First-principles data

We ran optB88-vdW//r2SCAN+rVV10 on the reaction pyridine → C5H4N* + H* (by C-H scission) on amorphous WO3 with 4.1 OH per nm² (a model of tungsten's native oxide) (1.46 nm² cell) (remark: not checked against measurements; one patch of a glass that a learned potential made) and found that its energy of the adsorbed products relative to the separated reactants is 0.35 eV.

When Ni on Sn's site in rutile SnO2 [P42/mnm] (neutral, 1e20 defects/cm³) is calculated with r2SCAN + T-matrix and Boltzmann transport (remark: this method missed its lab check), the avg. phonon-defect scattering rate (ΔIFC only, f = 1.5 THz) is 0.35 ns⁻¹, the avg. phonon-defect scattering rate (ΔIFC only, f = 2 THz) is 1.1 ns⁻¹, the avg. phonon-defect scattering rate (ΔIFC only, f = 3 THz) is 18 ns⁻¹, the avg. phonon-defect scattering rate (ΔIFC only, f = 4 THz) is 52 ns⁻¹, the avg. phonon-defect scattering rate (ΔIFC only, f = 6 THz) is 60 ns⁻¹ and the avg. phonon-defect scattering rate (ΔIFC only, f = 8 THz) is 77 ns⁻¹.

When cyclo[C(C(CH₃)₂)CHCHC(CH₃)CHCH](ads) + O(ads) → cyclo[C(C(CH₂)(CH₃))CHCHC(CH₃)CHCH](ads) + OH(ads) on Ru(0001) is calculated with RPBE//rev-vdW-DF2 (remark: not checked against measurements), the surface reaction energy ΔE, each adsorbate in its own cell is 0.36 eV.

We ran ωB97X-D3(BJ) on gaseous CaF2⁻ (doublet, anion of: calcium difluoride) and found that its zero-point energy is 0.068 eV.

We ran LDA + Landauer transport on the fcc Rh Σ11 (113)[11̄0] symmetric tilt GB with Mn at the boundary (Rh-site substitution, solute areal density 1.19 nm⁻²) (remark: the same calculation in r2SCAN missed its lab check on pure metals' clean boundaries; what a magnetic solute adds depends strongly on the functional; may not be converged) and found that its excess specific resistance relative to the clean boundary is 0.026 fΩ m², its AR is 0.227 fΩ m², its mean electron reflectance is 34.8 % and its Landauer conductance per unit area is 1.534 ×10¹⁵ S/m².

We ran TASK on r2SCAN+rVV10 geometries on a shorted capacitor of polar (Pca21) HfO2 (001) between N-ended ZrN(111) electrodes (8 cation planes thick, rock-salt ZrN strained to fit the film, abrupt single-domain model, polarization counted from cubic fluorite) (remark: the same calculation in HSE06 missed its lab check; the electrode is strained by up to 6.9%; an electrode reconstructed) and found that its n-type SBH (polarization away from the interface) is 3.05 eV, its electron Schottky barrier height with polarization pointing toward the interface is 4.38 eV, its hole SBH at the interface on the tail side of the polarization vector is 2.86 eV and its depth of the valence-band maximum below the electrode Fermi level (P toward the interface) is 1.53 eV.

We ran ωB97X-D3(BJ) on gaseous Si(OMe)3(OEt)⁺ (doublet, cation of: ethoxytrimethoxysilane) and found that its highest Hirshfeld spin population on any one OMe ligand is 0.02 and its Hirshfeld spin population ρs(OEt) is 0.91.

When Ti-doped layered hexagonal Al₀.₇₅Sc₀.₂₅N with charge-compensating cation vacancies (Ti on 18.8%, vacancies on 6.25% of cation sites), layers held flat (fully relaxed, single Al₂₄Sc₁₂Ti₉N₄₈ SQS) is calculated with r²SCAN (remark: not checked against measurements), the lattice constant a is 3.436 Å and the c lattice parameter is 4.297 Å.

We ran ωB97M-V//r2SCAN+rVV10 on the reaction O-H* + MoO2Cl2 → O-MoO2Cl* + HCl (first ligand exchange) on hydroxylated MgO(111) with a bridging OH surface density of 13.1 per nm² (0.91 nm² surface cell) (remark: r2SCAN+rVV10 missed its lab check on barriers) and found that its surface reaction barrier from the adsorbed reactant, E_act is 0.37 eV, its transition state energy with respect to the isolated reactants is -0.82 eV, its reverse barrier from an intermediate is 0.77 eV and its Ea,overall incl. desorption (largest energy increase from any state to a later one) is 0.40 eV.

When gaseous ZnMeI (name: iodo(methyl)zinc) is calculated with binary-encounter-Bethe (BEB) theory on Hartree-Fock orbitals with an ωB97M-V threshold (remark: not checked against measurements), the electron-impact TICS at 10 eV is 0.267 Å², the electron-impact TICS at 12 eV is 1.39 Å², the electron-impact TICS at 15 eV is 3.21 Å², the electron-impact TICS at 20 eV is 5.93 Å², the electron-impact TICS at 30 eV is 9.05 Å² and the electron-impact TICS at 50 eV is 11.1 Å².

When an O atom (bonded to 2 Si at 1.61 Å with an angle of 142°; 4.1 Å from the defect's centre; 3.6 Å into the amorphous SiO2 from the interface) at a Si dangling bond (backed by three O) (charge 0; spin moment 1 μB; 4.3 Å into the amorphous SiO2 from the interface) in a stack of SiO₂/Si₀.₇₅Ge₀.₂₅(110) strained to Si is calculated with HSE06 ΔSCF (remark: atoms' shifts narrowly missed their lab check; one small model of the interface; the mean of any spin-split line), the oxygen 1s binding energy minus its average over the interior of the amorphous SiO₂ lacking the defect is -0.15 eV.

We ran harmonic transition-state theory on optB88-vdW//rev-vdW-DF2 on the reaction Al(CH3)2Cl* + TaI5* → Al(CH3)2ClI* + TaI4* on Al-terminated Al3Ta(110) (remark: the same calculation in rev-vdW-DF2 missed its lab check on barriers; close to its periodic image, so may depend on the cell's size; further bonds break past the saddle) and found that its log₁₀(k1/s⁻¹), forward step, per site with θ = 1 for each adsorbed reactant, T = 200 °C is 2.9, its log₁₀(k1/s⁻¹), forward step, per site with θ = 1 for each adsorbed reactant, T = 300 °C is 4.4, its log₁₀(k1/s⁻¹), forward step, per site with θ = 1 for each adsorbed reactant, T = 400 °C is 5.5 and its 300 °C reverse rate constant per site at unit coverages, log10(k/s⁻¹) is -6.1.

We ran r2SCAN + T-matrix and Boltzmann transport on oxygen replacing nitrogen in beta-silicon nitride (N position 2c on the triad axis, defect charge +1, carrier–phonon scattering omitted, orientation-averaged) (remark: this method missed its lab check on dopants that give free carriers; the defect's scattering is probably a little low; this method makes the pure crystal's conductivity far too high) and found that its 300 K lattice thermal conductivity at a defect density of 1E17 cm-3 is 205 W m-1 K-1, its κ_lat(300 K) at a defect concentration of 1×10¹⁸ cm⁻³ is 205 W m-1 K-1, its kL (300 K, defect conc. 1e19 cm⁻³) is 203 W m-1 K-1, its kph (300 K, defect conc. 1e20 cm⁻³) is 187 W m-1 K-1 and its κph (T = 300 K, n_def = 1 × 10²¹ cm⁻³) is 131 W m-1 K-1.

When a Zn atom (bonded to 4 O; 3.15 Å from the defect) at interstitial H (charge -1; as a hydroxyl; nearest metals Zn at 2.4 Å, Zn at 2.4 Å, Zn at 2.6 Å, In at 2.6 Å and In at 2.7 Å) in amorphous 3:1:2 indium-gallium-zinc oxide is calculated with r²SCAN (remark: such values missed their lab check; a learned potential made the glass; it may ionize in a larger cell; metals trap two of the electrons, and in HSE06 such forms are almost never as stable as charge +1), the electric quadrupole interaction constant C_Q(⁶⁷Zn) is 8.6 MHz and the EFG asymmetry parameter η is 0.46.

We ran transition-state theory on optB88-vdW//r2SCAN+rVV10 on MoO2Br2 adsorbed on a full inhibitor layer of acetic acid (bound by AcOH → C2H3O* + O* + ½ H2; 3.9 per nm²) on clean Mo(110) surface (1.54 nm² supercell) (remark: not checked against measurements; with estimated vibrations) and found that its kB T² d ln k_des/dT for molecular desorption at 400 °C is 1.79 eV, its 250 °C rate constant for desorption as the intact molecule, as log10(k/s⁻¹) is 0.9, its 400 °C rate constant for desorption as the intact molecule, as log10(k/s⁻¹) is 4.8 and its 550 °C rate constant for desorption as the intact molecule, as log10(k/s⁻¹) is 7.2.

When the reaction CH(CH3)2* → H* + C3H6(g) (β-hydride elimination; the group's β H atom goes to a surface Ge atom that is two bonds from its site) at the two atoms of one dimer (Ge-CH(CH3)2 and Ge-H) on otherwise clean Si(001)-2×1, with its top layer of Ge (2.36 nm² supercell) is calculated with rev-vdW-DF2//r2SCAN+rVV10 (remark: not checked against measurements; a state with two lone dangling bonds may have a lower, spin-polarized form), the ΔE_rxn (to separated products) is 1.97 eV, the reaction energy (to the adsorbed products, before desorption) is 1.03 eV and the ΔE_des (gaseous product) is 0.94 eV.

We ran transition-state theory on r2SCAN+rVV10 (no better than guessing on published processes) on the initial uptake of bis(ethylcyclopentadienyl)ruthenium after the inhibitor hexafluoroacetylacetone (enol) (100 Pa; a layer with a one-molecule gap in each cell wherever it stays) on clean Ru(0001) vs. methylated amorphous SiO₂ as a proxy for SiOCH, with Si-CH₃ and OH densities of 2.8 and 1.4 nm⁻² (precursor partial pressure 10 Pa) (remark: this method missed its lab check on sticking probabilities; first steps on ideal surfaces, not a film's selectivity; one patch of a glass that a learned potential made; the slab may have a lower form; this approach missed its lab check on selectivity; uptake on Ru(0001) may be too high; uptake on SiOCH may be too high) and found that its log10 of the uptake selectivity for Ru(0001) over SiOCH (ratio of rates) at 250 °C is 18.6 and its log10 of the uptake selectivity for Ru(0001) over SiOCH (ratio of rates) at 350 °C is 15.6.

We ran HSE06 on indium on a lattice site complexed with a carbon interstitial in diamond cubic silicon (charge 0, spin 1/2, about Cs symmetry, nucleus: Si with 4 Si at 2.32 to 2.36 Å, 3.36 Å from the atom with the most spin, mean of 2 alike) (remark: sensitive to the k-mesh; the isotropic part lacks core polarization) and found that its ²⁹Si A-tensor principal component of least magnitude is -38.0 MHz, its intermediate-magnitude principal value of the ²⁹Si hyperfine tensor is -38.6 MHz and its ²⁹Si HF tensor principal value Aii (largest in magnitude) is -55.9 MHz.

We ran r2SCAN+rVV10//rev-vdW-DF2 on SiCl₃I* → SiCl₃* + I* on the Si-terminated NiSi₂(111) surface (remark: not checked against measurements) and found that its surface reaction energy ΔE, each adsorbate in its own cell is -1.34 eV.

When ethanethiol on the bare GaN(101̄0) surface (adsorbed without dissociation, 1.01/nm²) is calculated with HSE06-D3//r2SCAN+rVV10 (remark: not checked against measurements; at best metastable, as a reacted form is lower in r2SCAN+rVV10), the adsorption energy, negative when adsorption is favourable is -1.37 eV.

When an O atom (bonded to 2 In and 1 Ga at 1.90 to 2.11 Å) in amorphous 2:1:1 indium-gallium-zinc oxide (quenched, defect-free, sample ID 5) is calculated with r2SCAN with semicore states (remark: such values missed their lab check; a learned potential made the glass), the ¹⁷O QCC (C_Q) is 4.73 MHz.

When a ruthenium interstitial in tetragonal lead titanate [P4mm] is calculated with DD-RSH-CAM (remark: a lower state may be missing; less sure for a partly filled d or f shell; this method missed its lab check), the donor level (1+/0) above Ev is 2.18 eV and the donor level (1+/0) below Ec is 1.70 eV.

When one Ar atom in Si₂N₂O in non-crystalline form (at one cell's bottleneck, in a ring of 5 Si, 4 N and 1 O atoms, centred 2.05 Å from the nearest atom of the undisturbed glass, closest contact Ar to Si 2.43 Å, at the transition state) is calculated with r2SCAN+rVV10 (remark: a learned potential made the glass), the q_Bader(Ar) is -0.08 e, the largest shift in position of a host atom is 0.47 Å and the strain energy of the glass network is 1.25 eV.

We ran r2SCAN-D4//ωB97X-D3(BJ) on gaseous BH3(thf) (name: trihydrido(tetrahydrofuran)boron) (remark: not checked against measurements; the ion is at best metastable) and found that its VDE of the anionic complex of weakly interacting fragments is 0.58 eV.

We ran r2SCAN+rVV10 on a shorted capacitor of polar (Pca21) Hf0.5Zr0.5O2 (111) between Ru(0001) electrodes (6 cation planes thick, ordered alloy, hcp Ru strained to fit the film, abrupt single-domain model, polarization counted from cubic fluorite, polarized from bottom to top, with one added H atom just above cation plane 4 from the bottom (by its place in the cubic fluorite), one per 45 Å², neutral cell) (remark: not checked against measurements) and found that its distance from the added H to the nearest O (after relaxation) is 0.97 Å and its distance from the added H to the nearest Hf (after relaxation) is 2.41 Å.

When interstitial H at the (112)[1-10] symmetric tilt grain boundary in C11b MoSi2 (number of solute atoms per unit GB area = 2.44 nm⁻²) is calculated with r2SCAN + Landauer transport (remark: this method missed its lab check on pure metals' clean boundaries; may not be converged; sensitive to the cell, as the crystal has few channels), the excess specific resistance relative to the clean boundary is -3.7 fΩ m², the AR is 11.1 fΩ m², the mean electron reflectance is 59.0 % and the Landauer conductance per unit area is 0.05321 ×10¹⁵ S/m².

We ran r²SCAN on a Si dangling bond with two Ge back bonds and one O back bond near the interface between a HfO₂/SiO₂ stack and Si₀.₇₅Ge₀.₂₅(001) strained to the Si lattice constant (0.4 Å into the Si0.75Ge0.25 from interface 4, the lower (001) face of Si0.75Ge0.25 against SiO2, total charge 0, reaction: Si-H + NH3 → Si-NH2 + H2) (remark: one path at one site in one model; not checked against measurements) and found that its ΔE‡ (forward) is 2.75 eV.

We ran HSE06 on r2SCAN geometries on an O atom (bonded to 3 Ga; 3.94 Å from the defect) at an O vacancy (charge +2; the missing O was bonded to 3 In and 1 Ga; nearest metals In at 2.2 Å, Ga at 2.2 Å, In at 2.4 Å, In at 2.9 Å and Zn at 3.5 Å) in am-InGaZnO₄ (remark: such values missed their lab check; a learned potential made the glass) and found that its ¹⁷O QCC (C_Q) is 6.99 MHz.

We ran scalar-relativistic r2SCAN on an isolated pair of neutral V and Au atoms (lowest electronic state found, positive if the Au end is positive) and found that its net electric dipole at a pair distance of 2.2 Å is -1.87 D.

We ran HSE06 on r2SCAN geometries on an O atom (bonded to 1 Ga and 2 Zn; 3.02 Å from the defect) at an O vacancy holding one H (charge +1; as H on metal; the missing O was bonded to 2 Ga and 2 Zn; nearest metals Ga at 1.9 Å, Zn at 2.1 Å, Zn at 2.5 Å, Ga at 3.0 Å and Zn at 3.1 Å) in amorphous 1:3:6 indium-gallium-zinc oxide (remark: such values missed their lab check; a learned potential made the glass) and found that its ¹⁷O QCC (C_Q) is 5.74 MHz.

We ran rev-vdW-DF2//r2SCAN+rVV10 on the reaction O-H* + HfCpCl3 → O-HfCl3* + CpH (HfCpCl3 = trichloro(cyclopentadienyl)hafnium) on methyl-functionalized amorphous SiO₂ (model of SiOCH) with 2.8 Si-CH₃/nm² and 1.4 OH/nm² (1.45 nm² supercell) (remark: not checked against measurements; one patch of a glass that a learned potential made; the slab may have a lower form) and found that its energy of the adsorbed products relative to the separated reactants is -0.70 eV, its energy of the separated products relative to the separated reactants is -0.16 eV, its reaction energy between isolated reactants and isolated products, surface annealed is -0.25 eV and its energy of desorption of the volatile product is 0.53 eV.

We ran PBEsol on the Σ17 (410)[001] symmetric tilt grain boundary in fcc Cu (remark: the same calculation in r2SCAN missed its lab check) and found that its γGB is 1.030 J/m2.